1. α-cristobalite SiO<sub>2</sub>(101) surface with 4.9 single silanol groups per nm², band of the bend of OH bonded to Si (the lower in wavenumber of 2 such; one mode per cell) at the reacting site before the step O-H* + SiPh(OMe)3 → O-SiPh(OMe)2* + MeOH, supercell cross-section 1.6 nm²: rev-vdW-DF2 (remark: such values missed their lab check in r2SCAN+rVV10) harmonic frequency 910 cm-1
2. w-Al<sub>0.83</sub>Sc<sub>0.17</sub>N:Y with Y at 16.7% of cation sites, fully relaxed, one Al<sub>32</sub>Sc<sub>8</sub>Y<sub>8</sub>N<sub>48</sub> SQS, lowest unconstrained polarization switching pathway found for 48 f.u.: HSE06 on r2SCAN+rVV10 geometries calculated energy gap (at the transition state) 3.9 eV
3. RhCp(CO) adsorbed on Al/Rh-terminated RhAl(110): rev-vdW-DF2 (remark: this method missed its lab check) ΔE<sub>form</sub> (ref. Rh(s), CH<sub>4</sub>(g), H<sub>2</sub>O(g), H<sub>2</sub>(g)) 5.98 eV
4. porous organosilicate glass (SiCOH) with two methyl groups to three Si (modelled as Si27C18O45H54), reaction Si-O + NH3 → Si-NH2 + H-O of one molecule with one Si-O bond, at one 1.62 Å bond picked as typical, with the attacked Si bonded to 3 O and 1 C, and the leaving O to 2 Si at an angle of 141° to the bond: rev-vdW-DF2 on r2SCAN+rVV10 geometries (remark: barely checked against measurements; the glass is a bond-switching model; probably about 0.2 eV too low, to judge by coupled cluster on molecules) E(TS) − E(free molecule) − E(empty glass) 1.51 eV, reaction barrier measured from the molecule's most stable state beside the bond 1.79 eV